Relaxed structures from a DFT study of Hf on Y's site next to Si on Y's site in Y2O3 (Ia-3)

They can include metastable forms, forms that only their symmetry keeps from distorting, and reference structures, such as a clean host or a free molecule. Many lattices were held, and may come from another functional. Learned potentials proposed many of the starting structures, and made any amorphous part.

A supercell with the defect (1 Hf, 48 O, 1 Si and 30 Y atoms, charge -2), relaxed in r2SCAN:
80
Lattice="0 10.6089 0 0 0 -10.6089 -10.6089 0 0" pbc="T T T"
Y -2.604 2.312 -10.566
Y -5.306 5.363 -10.59
Hf -0.049 10.583 -10.567
O -9.102 6.732 -9.591
O -1.495 9.269 -9.613
O -3.786 3.96 -9.55
O -6.781 1.409 -9.432
O -6.426 9.134 -9.302
O -1.07 1.378 -9.206
O -9.587 3.881 -9.204
O -4.22 6.843 -9.235
O -3.957 1.084 -9.119
O -6.666 4.265 -9.13
O -1.368 6.361 -9.145
O -9.329 9.652 -9.137
Y -5.298 2.668 -8.259
Y -0.013 7.95 -8.308
Y -7.631 0.013 -7.956
Y -8.314 5.297 -7.984
Y -2.36 10.594 -7.96
Y -2.969 5.32 -7.946
Y -5.344 7.961 -7.657
Y -10.592 2.629 -7.642
O -9.239 1.032 -6.837
O -1.358 4.254 -6.788
O -6.673 6.33 -6.827
O -3.971 9.537 -6.814
O -4.231 3.816 -6.665
O -9.591 6.751 -6.712
O -1.117 9.088 -6.733
O -6.349 1.492 -6.632
O -1.566 1.375 -6.407
O -9.08 3.914 -6.366
O -3.831 6.674 -6.358
O -6.807 9.213 -6.382
Y -0.008 0.012 -5.293
Y -8.033 2.276 -5.261
Y -2.632 2.982 -5.266
Y -10.588 5.254 -5.255
Y -5.309 5.275 -5.294
Y -7.993 7.602 -5.318
Y -2.655 8.276 -5.314
Y -5.304 10.584 -5.327
O -9.331 9.065 -4.534
O -3.817 1.358 -4.252
O -1.486 6.681 -4.27
O -9.866 1.763 -4.205
O -6.814 3.877 -4.237
O -1.079 3.826 -3.867
O -6.338 6.782 -3.938
O -4.27 9.101 -3.937
O -6.659 0.913 -3.792
O -3.942 4.264 -3.796
O -9.222 6.329 -3.778
O -1.429 9.571 -3.831
Y -10.587 8.044 -3.017
Y -5.334 2.607 -2.902
Y -7.588 5.305 -2.648
Y -2.288 5.273 -2.644
Y -2.992 10.59 -2.649
Si -7.494 0.591 -2.272
Y -10.487 2.476 -2.253
Y -5.335 7.978 -2.326
O -6.797 9.662 -1.653
O -9.17 4.189 -1.524
O -3.943 6.385 -1.504
O -1.317 0.85 -1.398
O -4.078 1.55 -1.38
O -6.253 3.96 -1.378
O -1.064 6.75 -1.403
O -9.905 9.083 -1.143
O -3.882 9.253 -1.065
O -1.434 3.863 -1.034
O -6.831 6.774 -1.049
O -9.532 1.536 -0.318
Y -5.401 0.163 -0.105
Y -7.863 2.914 -0.057
Y -8.057 8.389 -0.073
Y -10.57 5.28 -0.041
Y -2.642 7.637 -0.049

A supercell with the defect (1 Hf, 48 O, 1 Si and 30 Y atoms, charge -2), relaxed in HSE06:
80
Lattice="0 10.6089 0 0 0 -10.6089 -10.6089 0 0" pbc="T T T"
Y -2.602 2.306 -10.565
Y -5.309 5.361 -10.592
Hf -0.043 10.581 -10.572
O -3.788 3.958 -9.551
O -9.107 6.73 -9.591
O -1.492 9.265 -9.609
O -6.774 1.408 -9.433
O -6.427 9.14 -9.294
O -1.069 1.374 -9.206
O -9.592 3.887 -9.199
O -4.227 6.841 -9.235
O -3.95 1.086 -9.12
O -6.668 4.26 -9.134
O -1.373 6.362 -9.146
O -9.322 9.646 -9.138
Y -5.298 2.667 -8.265
Y -0.015 7.949 -8.313
Y -7.625 0.016 -7.955
Y -8.319 5.296 -7.986
Y -2.351 10.595 -7.958
Y -2.978 5.32 -7.948
Y -5.343 7.963 -7.651
Y -10.594 2.631 -7.637
O -9.237 1.038 -6.836
O -1.366 4.255 -6.789
O -6.675 6.335 -6.828
O -3.967 9.541 -6.811
O -4.238 3.821 -6.668
O -9.588 6.746 -6.718
O -1.116 9.09 -6.735
O -6.349 1.489 -6.635
O -1.562 1.377 -6.405
O -9.088 3.915 -6.366
O -3.833 6.677 -6.36
O -6.804 9.217 -6.38
Y -0.003 0.014 -5.289
Y -8.035 2.282 -5.264
Y -2.638 2.987 -5.269
Y -10.595 5.259 -5.26
Y -5.311 5.277 -5.293
Y -7.998 7.599 -5.322
Y -2.653 8.281 -5.316
Y -5.303 10.586 -5.325
O -9.347 9.048 -4.542
O -3.817 1.359 -4.25
O -1.486 6.684 -4.267
O -9.853 1.761 -4.2
O -6.814 3.881 -4.236
O -1.085 3.834 -3.877
O -6.344 6.782 -3.939
O -4.266 9.101 -3.938
O -6.646 0.924 -3.788
O -3.942 4.266 -3.802
O -9.224 6.328 -3.784
O -1.43 9.572 -3.832
Y -10.59 8.043 -3.021
Y -5.337 2.606 -2.896
Y -7.59 5.306 -2.651
Y -2.994 10.588 -2.65
Y -2.285 5.271 -2.647
Si -7.484 0.584 -2.269
Y -10.486 2.478 -2.252
Y -5.331 7.975 -2.325
O -6.779 9.66 -1.638
O -9.171 4.186 -1.522
O -3.942 6.383 -1.5
O -1.317 0.844 -1.395
O -4.072 1.549 -1.38
O -6.263 3.965 -1.379
O -1.069 6.741 -1.401
O -6.829 6.778 -1.052
O -9.9 9.075 -1.137
O -3.882 9.25 -1.07
O -1.433 3.857 -1.037
O -9.535 1.535 -0.327
Y -5.398 0.165 -0.106
Y -7.863 2.91 -0.059
Y -8.055 8.388 -0.066
Y -10.574 5.277 -0.039
Y -2.644 7.63 -0.048

A supercell with the defect (1 Hf, 48 O, 1 Si and 30 Y atoms, charge -2), relaxed in PBEsol:
80
Lattice="0 10.6089 0 0 0 -10.6089 -10.6089 0 0" pbc="T T T"
Y -2.609 2.303 -10.567
Y -5.308 5.357 -10.591
Hf -0.044 10.581 -10.577
O -9.113 6.73 -9.59
O -1.488 9.266 -9.608
O -3.794 3.956 -9.548
O -6.773 1.406 -9.434
O -6.433 9.137 -9.289
O -1.065 1.38 -9.21
O -9.592 3.88 -9.202
O -4.224 6.833 -9.232
O -3.947 1.09 -9.12
O -6.671 4.258 -9.134
O -1.372 6.364 -9.143
O -9.324 9.65 -9.141
Y -5.297 2.667 -8.267
Y -0.015 7.954 -8.313
Y -7.623 0.014 -7.952
Y -8.322 5.296 -7.986
Y -2.348 10.598 -7.959
Y -2.981 5.32 -7.947
Y -10.597 2.633 -7.633
Y -5.342 7.962 -7.647
O -9.237 1.041 -6.828
O -1.367 4.256 -6.784
O -6.676 6.332 -6.823
O -3.965 9.54 -6.808
O -4.236 3.825 -6.668
O -9.589 6.746 -6.719
O -1.118 9.099 -6.733
O -6.349 1.486 -6.637
O -1.557 1.381 -6.407
O -9.095 3.916 -6.369
O -3.835 6.679 -6.359
O -6.799 9.214 -6.379
Y -0.003 0.019 -5.285
Y -8.03 2.286 -5.269
Y -2.641 2.991 -5.27
Y -10.596 5.261 -5.262
Y -5.309 5.28 -5.291
Y -7.997 7.593 -5.322
Y -2.653 8.288 -5.316
Y -5.303 10.587 -5.326
O -9.35 9.049 -4.55
O -1.48 6.687 -4.266
O -3.822 1.362 -4.249
O -9.829 1.751 -4.174
O -6.808 3.883 -4.235
O -1.084 3.833 -3.878
O -6.344 6.779 -3.935
O -4.265 9.107 -3.936
O -6.658 0.93 -3.798
O -3.941 4.266 -3.803
O -9.221 6.327 -3.79
O -1.428 9.572 -3.833
Y -10.589 8.041 -3.027
Y -5.339 2.605 -2.907
Y -7.587 5.305 -2.648
Y -2.284 5.276 -2.647
Y -2.999 10.588 -2.65
Si -7.513 0.563 -2.272
Y -5.324 7.97 -2.319
Y -10.502 2.494 -2.244
O -6.762 9.641 -1.629
O -9.174 4.189 -1.515
O -3.939 6.379 -1.493
O -1.324 0.858 -1.397
O -4.088 1.537 -1.378
O -6.266 3.956 -1.379
O -1.07 6.744 -1.4
O -9.893 9.077 -1.147
O -3.872 9.244 -1.07
O -1.437 3.863 -1.04
O -6.823 6.768 -1.047
O -9.522 1.534 -0.359
Y -5.396 0.156 -0.099
Y -7.862 2.919 -0.057
Y -8.052 8.385 -0.065
Y -10.576 5.28 -0.036
Y -2.643 7.628 -0.045

A supercell with the defect (1 Hf, 48 O, 1 Si and 30 Y atoms, charge -2), relaxed in RPBE:
80
Lattice="0 10.6089 0 0 0 -10.6089 -10.6089 0 0" pbc="T T T"
Y -2.608 2.314 -10.568
Y -5.304 5.364 -10.589
Hf -0.048 10.576 -10.571
O -3.78 3.962 -9.556
O -9.097 6.724 -9.596
O -1.508 9.265 -9.61
O -6.784 1.408 -9.434
O -6.419 9.129 -9.307
O -1.074 1.393 -9.207
O -9.594 3.874 -9.206
O -4.224 6.849 -9.238
O -3.961 1.077 -9.117
O -6.663 4.268 -9.125
O -1.366 6.352 -9.139
O -9.329 9.642 -9.123
Y -5.296 2.667 -8.26
Y -0.016 7.944 -8.304
Y -7.63 0.011 -7.958
Y -8.315 5.297 -7.986
Y -2.363 10.596 -7.958
Y -2.969 5.319 -7.945
Y -5.345 7.961 -7.66
Y -10.595 2.632 -7.643
O -9.242 1.03 -6.846
O -1.357 4.261 -6.791
O -6.67 6.326 -6.834
O -3.976 9.541 -6.82
O -4.236 3.809 -6.662
O -9.594 6.761 -6.706
O -1.112 9.082 -6.727
O -6.342 1.499 -6.632
O -1.574 1.372 -6.4
O -9.077 3.92 -6.363
O -3.824 6.672 -6.354
O -6.815 9.216 -6.381
Y 0.001 0.009 -5.289
Y -8.031 2.28 -5.268
Y -2.635 2.982 -5.264
Y -10.589 5.253 -5.252
Y -5.308 5.277 -5.294
Y -7.993 7.606 -5.315
Y -2.654 8.275 -5.313
Y -5.31 10.582 -5.327
O -9.302 9.087 -4.509
O -3.819 1.354 -4.259
O -1.489 6.678 -4.274
O -9.854 1.757 -4.201
O -6.822 3.885 -4.245
O -1.074 3.817 -3.867
O -6.335 6.793 -3.941
O -4.273 9.093 -3.938
O -6.678 0.911 -3.799
O -3.946 4.268 -3.789
O -9.224 6.329 -3.77
O -1.423 9.574 -3.825
Y -10.58 8.047 -3.017
Y -5.347 2.599 -2.907
Y -7.587 5.306 -2.65
Y -2.996 10.589 -2.653
Y -2.288 5.272 -2.644
Si -7.537 0.603 -2.266
Y -10.477 2.469 -2.256
Y -5.337 7.98 -2.323
O -6.812 9.659 -1.658
O -9.171 4.188 -1.534
O -3.945 6.382 -1.512
O -1.314 0.849 -1.416
O -4.089 1.555 -1.384
O -6.246 3.955 -1.38
O -1.059 6.758 -1.402
O -9.891 9.08 -1.154
O -3.879 9.255 -1.06
O -1.443 3.866 -1.03
O -6.835 6.768 -1.042
O -9.509 1.524 -0.317
Y -5.412 0.166 -0.113
Y -7.851 2.916 -0.065
Y -2.644 7.635 -0.052
Y -8.054 8.383 -0.07
Y -10.57 5.277 -0.043
